Relaxed structures from a DFT study of interstitial H at the 90° Shockley partial in Ge (Fd-3m)

They can include metastable forms and reference structures, such as a clean host or a free molecule. Learned potentials proposed many of the starting structures, and made any amorphous part.

The defect in the dipole's cell (Ge576H, charge -1), relaxed in r2SCAN:
577
Lattice="19.6666 -19.7399 -0.006 21.9507 19.7399 -0.0039 0 0 16.0607" pbc="T T T"
Ge 17.177 -13.577 0.026
Ge 24.107 -13.555 0.036
Ge 19.489 -12.747 0.026
Ge 26.372 -12.681 0.034
Ge 12.449 -10.305 0.018
Ge 26.341 -10.246 -0.006
Ge 7.8 -6.95 0.039
Ge 10.132 -6.048 0.038
Ge 34.39 6.924 0.015
Ge 27.409 9.456 -0.003
Ge 29.75 10.287 0.016
Ge 15.838 12.712 0.011
Ge 22.719 12.738 0.018
Ge 18.125 13.534 0.001
Ge 25.03 13.563 0.031
Ge 18.052 15.973 0.018
Ge 20.307 16.85 0.049
Ge 21.94 -16.858 0.076
Ge 17.272 -16.038 0.062
Ge 10.124 -3.524 0.062
Ge 5.286 -2.87 0.095
Ge 39.705 -0.423 0.094
Ge 37.375 0.394 0.087
Ge 36.914 2.838 0.056
Ge 9.038 3.032 0.114
Ge 4.541 3.731 0.089
Ge 24.933 16.025 0.065
Ge 4.953 -0.409 0.246
Ge 2.602 0.421 0.164
Ge 9.492 0.653 0.538
Ge 11.862 0.67 1.495
Ge 16.436 -0.419 1.782
Ge 20.759 -3.714 1.928
Ge 27.622 -3.698 1.941
Ge 13.728 -3.636 1.9
Ge 16.128 -2.87 1.905
Ge 23.089 -2.868 1.933
Ge 29.931 -2.912 1.95
Ge 23.332 -0.41 1.896
Ge 30.062 -0.425 1.891
Ge 18.792 0.409 1.859
Ge 25.666 0.429 1.888
Ge 19.088 2.861 1.909
Ge 26.036 2.874 1.942
Ge 12.303 3.052 1.87
Ge 21.421 3.702 1.929
Ge 14.616 3.757 1.89
Ge 14.675 6.197 1.931
Ge 16.976 6.997 1.95
Ge 10.121 7.112 1.947
Ge 20.663 -13.566 2.037
Ge 15.939 -12.816 2.023
Ge 22.956 -12.729 2.037
Ge 15.94 -10.324 1.997
Ge 22.92 -10.272 2
Ge 29.778 -10.213 1.953
Ge 18.275 -9.487 1.992
Ge 11.282 -9.436 2.025
Ge 25.211 -9.42 1.996
Ge 32.096 -7.082 1.959
Ge 18.318 -7.014 1.958
Ge 25.235 -6.971 1.969
Ge 11.302 -6.924 2.033
Ge 20.649 -6.179 1.959
Ge 34.354 -6.189 2.005
Ge 13.66 -6.124 1.954
Ge 27.536 -6.147 1.954
Ge 34.31 -3.735 2.034
Ge 36.604 -2.982 2.039
H 34.835 -0.278 2.034
Ge 33.088 2.715 2.026
Ge 35.553 3.505 2.04
Ge 28.435 3.652 1.952
Ge 35.548 6.034 2.026
Ge 28.523 6.13 1.982
Ge 21.538 6.164 1.957
Ge 30.889 6.911 2.014
Ge 23.867 6.993 1.969
Ge 16.999 9.443 1.979
Ge 30.912 9.421 2.023
Ge 23.907 9.458 1.996
Ge 12.438 10.244 1.959
Ge 19.295 10.274 1.99
Ge 26.236 10.279 2.008
Ge 19.264 12.727 2.018
Ge 26.217 12.75 2.035
Ge 21.556 13.56 2.03
Ge 18.482 -16.861 2.067
Ge 20.771 -16.023 2.074
Ge 6.591 -6.148 2.052
Ge 6.517 -3.673 2.089
Ge 8.834 -2.771 2.108
Ge 36.359 -0.562 2.079
Ge 32.431 0.298 2.072
Ge 40.762 0.416 2.126
Ge 5.692 2.897 2.106
Ge 7.911 3.831 2.11
Ge 7.851 6.263 2.052
Ge 21.457 16.017 2.06
Ge 23.745 16.851 2.08
Ge 1.492 -0.425 2.163
Ge 6.065 0.445 2.276
Ge 8.441 -0.326 2.473
Ge 12.926 -0.313 3.58
Ge 15.321 0.423 3.764
Ge 30.941 -6.312 3.949
Ge 30.944 -3.909 3.939
Ge 17.274 -3.709 3.921
Ge 24.197 -3.7 3.946
Ge 19.632 -2.883 3.933
Ge 26.507 -2.876 3.943
Ge 12.56 -2.765 3.898
Ge 19.899 -0.426 3.882
Ge 26.68 -0.418 3.927
Ge 22.241 0.423 3.913
Ge 28.987 0.364 3.903
Ge 15.662 2.87 3.891
Ge 22.544 2.877 3.94
Ge 17.981 3.693 3.92
Ge 11.255 3.938 3.902
Ge 11.26 6.341 3.943
Ge 13.576 7.04 3.945
Ge 17.166 -13.585 4.032
Ge 24.106 -13.557 4.049
Ge 19.481 -12.754 4.034
Ge 26.371 -12.684 4.047
Ge 12.445 -10.31 4.027
Ge 19.452 -10.291 4.003
Ge 26.339 -10.251 4.006
Ge 14.782 -9.47 4
Ge 21.763 -9.457 4.001
Ge 28.627 -9.435 3.963
Ge 14.819 -6.981 3.965
Ge 21.793 -6.998 3.971
Ge 28.627 -7.017 3.957
Ge 17.17 -6.178 3.96
Ge 24.1 -6.155 3.972
Ge 29.538 2.79 3.992
Ge 36.892 2.832 4.045
Ge 24.901 3.709 3.955
Ge 18.087 6.152 3.953
Ge 25.017 6.174 3.979
Ge 34.382 6.916 4.032
Ge 20.4 6.986 3.968
Ge 27.369 6.98 3.994
Ge 20.437 9.445 3.995
Ge 13.578 9.458 3.966
Ge 27.408 9.459 4.016
Ge 15.865 10.279 3.983
Ge 22.748 10.276 4.007
Ge 29.75 10.286 4.033
Ge 15.832 12.718 4.009
Ge 22.72 12.737 4.034
Ge 18.118 13.539 4.038
Ge 25.031 13.561 4.047
Ge 21.942 -16.859 4.087
Ge 17.256 -16.047 4.052
Ge 7.801 -6.951 4.054
Ge 10.133 -6.048 4.053
Ge 10.124 -3.524 4.077
Ge 33.164 -2.993 4.078
Ge 5.289 -2.872 4.108
Ge 39.63 -0.427 4.127
Ge 37.259 0.378 4.141
Ge 9.039 3.032 4.129
Ge 31.992 3.536 4.075
Ge 4.542 3.73 4.102
Ge 32.035 6.051 4.051
Ge 18.038 15.98 4.077
Ge 24.936 16.022 4.08
Ge 20.295 16.852 4.074
Ge 2.611 0.422 4.17
Ge 4.959 -0.41 4.256
Ge 32.579 -0.638 4.429
Ge 9.493 0.653 4.553
Ge 11.862 0.67 5.51
Ge 30.304 -0.663 5.653
Ge 16.436 -0.419 5.801
Ge 20.766 -3.707 5.948
Ge 13.728 -3.637 5.915
Ge 29.882 -3.048 5.934
Ge 16.128 -2.87 5.922
Ge 23.332 -0.407 5.939
Ge 18.792 0.408 5.883
Ge 19.088 2.861 5.927
Ge 12.302 3.053 5.886
Ge 14.614 3.757 5.906
Ge 14.673 6.197 5.948
Ge 13.663 -13.602 6.046
Ge 20.658 -13.568 6.047
Ge 15.988 -12.758 6.038
Ge 22.951 -12.735 6.049
Ge 15.966 -10.284 6.012
Ge 22.913 -10.28 6.014
Ge 29.774 -10.214 5.969
Ge 18.295 -9.463 6.007
Ge 11.285 -9.437 6.04
Ge 25.203 -9.435 6.01
Ge 32.083 -7.076 5.966
Ge 18.329 -6.998 5.974
Ge 25.222 -6.992 5.981
Ge 11.304 -6.924 6.047
Ge 20.658 -6.169 5.976
Ge 27.52 -6.187 5.965
Ge 34.359 -6.24 6.023
Ge 13.661 -6.124 5.969
Ge 27.574 -3.753 5.951
Ge 23.096 -2.864 5.956
Ge 25.663 0.433 5.953
Ge 26.031 2.879 5.973
Ge 21.42 3.702 5.951
Ge 28.425 3.668 6
Ge 28.518 6.142 6.011
Ge 21.537 6.164 5.975
Ge 16.974 7.001 5.961
Ge 23.867 6.993 5.991
Ge 10.119 7.111 5.963
Ge 16.997 9.447 5.987
Ge 30.91 9.433 6.047
Ge 23.907 9.457 6.014
Ge 12.431 10.249 5.971
Ge 19.296 10.27 6.006
Ge 26.236 10.278 6.028
Ge 19.266 12.72 6.038
Ge 21.556 13.562 6.043
Ge 18.471 -16.859 6.068
Ge 20.764 -16.024 6.08
Ge 6.592 -6.149 6.068
Ge 34.306 -3.81 6.062
Ge 6.518 -3.673 6.103
Ge 36.536 -2.905 6.068
Ge 8.834 -2.771 6.122
Ge 40.769 0.421 6.115
Ge 33.359 2.791 6.069
Ge 5.692 2.897 6.12
Ge 35.692 3.663 6.056
Ge 7.911 3.831 6.124
Ge 7.85 6.263 6.067
Ge 30.883 6.929 6.052
Ge 26.218 12.75 6.052
Ge 21.461 16.018 6.074
Ge 23.748 16.852 6.091
Ge 36.153 -0.454 6.172
Ge 1.496 -0.422 6.159
Ge 33.761 0.344 6.312
Ge 6.067 0.446 6.288
Ge 8.441 -0.326 6.487
Ge 12.923 -0.313 7.595
Ge 29.323 0.297 7.786
Ge 15.316 0.423 7.78
Ge 17.278 -3.704 7.938
Ge 12.56 -2.765 7.913
Ge 19.903 -0.423 7.908
Ge 26.897 -0.411 7.878
Ge 22.249 0.423 7.949
Ge 15.659 2.871 7.907
Ge 17.976 3.695 7.933
Ge 11.254 3.939 7.918
Ge 17.188 -13.563 8.05
Ge 12.455 -10.292 8.046
Ge 19.464 -10.277 8.019
Ge 26.34 -10.248 8.022
Ge 14.793 -9.456 8.016
Ge 21.775 -9.446 8.017
Ge 28.629 -9.43 7.982
Ge 14.824 -6.972 7.982
Ge 21.807 -6.986 7.988
Ge 28.633 -7.011 7.977
Ge 30.949 -6.305 7.971
Ge 17.176 -6.171 7.977
Ge 24.118 -6.144 7.987
Ge 30.955 -3.903 7.958
Ge 24.224 -3.686 7.963
Ge 19.636 -2.879 7.952
Ge 26.543 -2.857 7.956
Ge 29.643 2.766 7.959
Ge 22.547 2.877 7.963
Ge 24.904 3.707 7.985
Ge 18.084 6.154 7.965
Ge 25.017 6.172 8.001
Ge 11.258 6.341 7.959
Ge 13.572 7.046 7.96
Ge 20.397 6.986 7.983
Ge 27.371 6.976 8.023
Ge 20.436 9.444 8.01
Ge 13.575 9.466 7.981
Ge 27.409 9.458 8.038
Ge 15.87 10.265 8.001
Ge 22.745 10.279 8.021
Ge 15.842 12.697 8.029
Ge 22.72 12.74 8.047
Ge 18.114 13.556 8.04
Ge 21.938 -16.857 8.097
Ge 17.293 -16.024 8.074
Ge 24.105 -13.556 8.063
Ge 19.498 -12.739 8.051
Ge 26.371 -12.682 8.063
Ge 7.8 -6.946 8.073
Ge 10.134 -6.048 8.068
Ge 10.124 -3.524 8.092
Ge 33.193 -3.015 8.084
Ge 5.289 -2.869 8.121
Ge 39.673 -0.42 8.118
Ge 37.332 0.416 8.122
Ge 36.939 2.872 8.07
Ge 9.036 3.033 8.145
Ge 32.088 3.529 8.063
Ge 4.54 3.731 8.114
Ge 32.072 6.049 8.054
Ge 34.408 6.944 8.051
Ge 29.749 10.293 8.054
Ge 25.03 13.566 8.061
Ge 18.027 16.007 8.071
Ge 24.936 16.026 8.093
Ge 20.296 16.855 8.081
Ge 2.61 0.424 8.175
Ge 4.958 -0.408 8.265
Ge 32.776 -0.624 8.437
Ge 9.49 0.654 8.568
Ge 11.858 0.67 9.526
Ge 30.49 -0.613 9.746
Ge 16.429 -0.418 9.816
Ge 13.727 -3.634 9.932
Ge 16.127 -2.868 9.937
Ge 23.427 -0.409 9.928
Ge 18.782 0.412 9.896
Ge 25.81 0.406 9.931
Ge 19.082 2.865 9.942
Ge 12.301 3.052 9.901
Ge 14.612 3.759 9.922
Ge 15.977 -10.272 10.028
Ge 22.924 -10.269 10.03
Ge 29.775 -10.212 9.986
Ge 18.305 -9.454 10.023
Ge 25.214 -9.42 10.026
Ge 32.086 -7.068 9.992
Ge 18.338 -6.989 9.99
Ge 25.242 -6.973 9.999
Ge 34.37 -6.25 10.035
Ge 20.668 -6.161 9.991
Ge 27.542 -6.153 9.984
Ge 13.662 -6.12 9.985
Ge 20.781 -3.7 9.961
Ge 27.619 -3.708 9.972
Ge 29.943 -2.996 9.961
Ge 23.116 -2.858 9.969
Ge 26.08 2.861 9.973
Ge 28.491 3.609 9.991
Ge 21.414 3.705 9.964
Ge 28.547 6.103 10.014
Ge 14.671 6.201 9.964
Ge 21.533 6.164 9.989
Ge 16.975 6.994 9.977
Ge 23.861 6.998 10.004
Ge 10.118 7.112 9.979
Ge 17.001 9.437 10.004
Ge 23.904 9.462 10.027
Ge 12.431 10.255 9.991
Ge 19.294 10.276 10.017
Ge 26.232 10.286 10.041
Ge 19.263 12.729 10.043
Ge 18.491 -16.851 10.09
Ge 20.779 -16.017 10.099
Ge 13.684 -13.584 10.064
Ge 20.669 -13.559 10.065
Ge 16.005 -12.743 10.055
Ge 22.96 -12.726 10.066
Ge 11.289 -9.43 10.057
Ge 11.304 -6.919 10.063
Ge 6.59 -6.142 10.082
Ge 34.322 -3.827 10.073
Ge 6.516 -3.668 10.118
Ge 36.55 -2.9 10.073
Ge 8.834 -2.77 10.138
Ge 40.793 0.428 10.121
Ge 33.41 2.777 10.079
Ge 5.686 2.898 10.135
Ge 35.718 3.684 10.074
Ge 7.906 3.831 10.14
Ge 7.848 6.264 10.083
Ge 30.903 6.918 10.055
Ge 30.917 9.427 10.057
Ge 26.216 12.756 10.066
Ge 21.556 13.563 10.056
Ge 21.461 16.019 10.084
Ge 23.749 16.854 10.104
Ge 1.51 -0.419 10.171
Ge 36.29 -0.435 10.152
Ge 6.061 0.446 10.302
Ge 33.962 0.351 10.29
Ge 8.437 -0.325 10.502
Ge 12.919 -0.313 11.612
Ge 15.312 0.423 11.795
Ge 12.558 -2.765 11.93
Ge 19.921 -0.421 11.9
Ge 26.966 -0.392 11.94
Ge 22.275 0.42 11.922
Ge 15.658 2.871 11.921
Ge 11.252 3.938 11.933
Ge 19.469 -10.273 12.035
Ge 26.345 -10.241 12.039
Ge 14.797 -9.452 12.032
Ge 21.779 -9.442 12.033
Ge 28.634 -9.418 11.997
Ge 14.826 -6.968 11.997
Ge 21.813 -6.982 12.003
Ge 28.643 -6.995 11.994
Ge 30.956 -6.27 11.995
Ge 17.179 -6.168 11.991
Ge 24.124 -6.137 12.003
Ge 30.996 -3.862 11.992
Ge 17.282 -3.702 11.951
Ge 24.241 -3.68 11.978
Ge 19.641 -2.876 11.961
Ge 26.557 -2.83 11.976
Ge 29.462 0.257 11.955
Ge 29.669 2.75 12
Ge 22.555 2.876 11.962
Ge 17.975 3.697 11.951
Ge 24.913 3.703 11.971
Ge 18.083 6.156 11.985
Ge 25.021 6.169 12.001
Ge 11.258 6.341 11.974
Ge 13.571 7.047 11.977
Ge 20.396 6.988 11.997
Ge 27.374 6.972 12.01
Ge 20.435 9.445 12.021
Ge 13.574 9.469 11.999
Ge 27.41 9.456 12.039
Ge 15.874 10.257 12.015
Ge 22.745 10.28 12.036
Ge 15.849 12.685 12.04
Ge 21.939 -16.854 12.12
Ge 17.303 -16.02 12.094
Ge 17.195 -13.559 12.068
Ge 24.108 -13.552 12.082
Ge 19.504 -12.735 12.068
Ge 26.374 -12.677 12.08
Ge 12.459 -10.288 12.061
Ge 7.799 -6.943 12.083
Ge 10.133 -6.047 12.084
Ge 10.122 -3.523 12.109
Ge 33.239 -2.968 12.076
Ge 5.288 -2.868 12.137
Ge 39.722 -0.417 12.134
Ge 37.403 0.42 12.131
Ge 36.953 2.872 12.089
Ge 32.102 3.528 12.062
Ge 4.541 3.733 12.134
Ge 32.085 6.046 12.061
Ge 34.417 6.95 12.065
Ge 29.748 10.295 12.058
Ge 22.719 12.74 12.062
Ge 18.119 13.553 12.052
Ge 25.03 13.566 12.076
Ge 18.035 16.003 12.078
Ge 24.935 16.027 12.108
Ge 20.303 16.854 12.094
Ge 32.796 -0.559 12.247
Ge 2.61 0.425 12.195
Ge 9.035 3.033 12.16
Ge 4.957 -0.407 12.284
Ge 9.485 0.654 12.585
Ge 11.855 0.67 13.543
Ge 16.438 -0.418 13.824
Ge 13.728 -3.635 13.946
Ge 16.129 -2.869 13.95
Ge 23.378 -0.406 13.934
Ge 18.796 0.409 13.898
Ge 25.729 0.419 13.907
Ge 12.3 3.052 13.916
Ge 14.612 3.757 13.936
Ge 15.976 -10.274 14.044
Ge 22.922 -10.27 14.047
Ge 29.775 -10.21 14.001
Ge 18.303 -9.455 14.038
Ge 25.213 -9.42 14.043
Ge 32.082 -7.058 14.011
Ge 18.337 -6.991 14.004
Ge 25.24 -6.973 14.015
Ge 34.375 -6.263 14.043
Ge 20.665 -6.163 14.004
Ge 27.54 -6.152 14.002
Ge 13.662 -6.122 14.001
Ge 20.777 -3.701 13.973
Ge 27.618 -3.708 13.987
Ge 29.94 -2.999 14.004
Ge 23.111 -2.859 13.978
Ge 19.089 2.862 13.953
Ge 26.053 2.869 13.975
Ge 28.449 3.649 13.97
Ge 21.422 3.703 13.97
Ge 28.528 6.129 14.013
Ge 14.673 6.198 13.977
Ge 21.537 6.164 14
Ge 30.887 6.933 14.043
Ge 16.973 7.001 13.998
Ge 23.868 6.992 14.012
Ge 10.119 7.114 13.994
Ge 16.998 9.446 14.028
Ge 23.906 9.457 14.04
Ge 12.429 10.263 14.008
Ge 19.296 10.269 14.031
Ge 18.48 -16.855 14.117
Ge 20.771 -16.019 14.123
Ge 13.685 -13.584 14.079
Ge 20.664 -13.562 14.085
Ge 16.005 -12.744 14.071
Ge 22.957 -12.727 14.084
Ge 11.287 -9.434 14.072
Ge 11.304 -6.922 14.08
Ge 6.59 -6.147 14.098
Ge 34.331 -3.846 14.054
Ge 6.514 -3.672 14.135
Ge 36.557 -2.921 14.084
Ge 30.571 -0.632 14.068
Ge 36.339 -0.456 14.131
Ge 34.052 0.388 14.095
Ge 33.414 2.793 14.076
Ge 35.723 3.687 14.092
Ge 7.85 6.265 14.099
Ge 30.912 9.436 14.061
Ge 26.236 10.277 14.051
Ge 19.268 12.719 14.052
Ge 26.216 12.75 14.08
Ge 21.558 13.562 14.072
Ge 21.465 16.018 14.098
Ge 23.751 16.854 14.12
Ge 8.831 -2.77 14.154
Ge 1.516 -0.419 14.197
Ge 40.802 0.426 14.153
Ge 5.689 2.898 14.153
Ge 7.909 3.832 14.156
Ge 6.057 0.445 14.323
Ge 8.434 -0.326 14.52
Ge 12.926 -0.313 15.625
Ge 32.704 -0.642 15.809
Ge 29.13 0.347 15.848
Ge 15.322 0.423 15.807
Ge 12.56 -2.765 15.944
Ge 19.903 -0.425 15.918
Ge 26.778 -0.404 15.938
Ge 22.247 0.422 15.937
Ge 15.662 2.87 15.934
Ge 11.255 3.939 15.948
Ge 14.786 -9.466 16.047
Ge 21.769 -9.45 16.05
Ge 28.629 -9.426 16.013
Ge 14.82 -6.978 16.013
Ge 21.802 -6.991 16.018
Ge 28.632 -7.005 16.011
Ge 30.944 -6.292 16.029
Ge 17.172 -6.176 16.006
Ge 24.111 -6.146 16.017
Ge 30.96 -3.885 16.026
Ge 17.276 -3.708 15.965
Ge 24.217 -3.69 15.994
Ge 33.206 -3.015 16.037
Ge 19.634 -2.881 15.974
Ge 26.531 -2.857 15.99
Ge 29.568 2.79 15.984
Ge 22.549 2.876 15.979
Ge 32.009 3.546 16.021
Ge 17.981 3.694 15.963
Ge 24.907 3.705 15.987
Ge 32.044 6.057 16.046
Ge 18.087 6.153 15.999
Ge 25.02 6.17 16.019
Ge 11.26 6.341 15.988
Ge 13.575 7.043 15.989
Ge 20.4 6.987 16.012
Ge 27.373 6.973 16.029
Ge 20.436 9.446 16.039
Ge 13.578 9.463 16.008
Ge 15.868 10.275 16.041
Ge 19.458 -10.285 16.052
Ge 22.747 10.277 16.051
